| Crystal | Functional | Calculated bandgap energy [eV] |
|---|---|---|
| normal spinel magnesium orthostannate | LMBJ | 4.1 |